Calculated properties

Crystal	Symmetry	Method	Average volume per atom [A^3/atom]
monoclinic IrGeTe$_{4}$	P2/m, monoclinic	rVV10	27.2
tetragonal ordered Hf$_{0.75}$Ti$_{0.25}$O$_{2}$	P$\bar{4}$m2, tetragonal	SevenNet-l3i5 (machine-learned potential)	11.0